Computed values

Within PET-OMat-S (machine-learned potential), Si<sub>7</sub>C<sub>3</sub>Ge<sub>4</sub> (space group R3m) is found to have a formation energy from the elements of 0.32 eV atom⁻¹.

Ca<sub>2</sub>SbPO<sub>6</sub> (space group Fm-3m) was studied in DFT (PBE), where its conduction-band effective mass equals 0.42 m0.